DFT results

1. spinel Co3O4, pressure: 8 GPa: PBEsol total magnetic moment per atom 0.4 μB per atom
2. TbAs (#225), under biaxial strain of -1.5% in the (001) plane: PBEsol total magnetic moment per atom 3.0 μB per atom
3. ZrCo7Si8 (#47): LDA total magnetic moment per atom 0.0 μB per atom
4. NaGdO2 (I41/amd): r2SCAN total magnetic moment per atom 1.8 μB per atom
5. cubic Laves phase HfCo2, +3% [001] uniaxial strain: optB88-vdW total magnetic moment per atom 0.3 μB per atom
6. ScBiMn2O6 (#146), +1.2% [0001] uniaxial strain: PBE0 total magnetic moment per atom 0.8 μB per atom
7. CoNiCu (#8), -1% [010] uniaxial strain: PBEsol total magnetic moment per atom 0.7 μB per atom
8. Li2MnV3O8 (R3m), -1.5% uniaxial strain along [0001]: PBE total magnetic moment per atom 0.6 μB per atom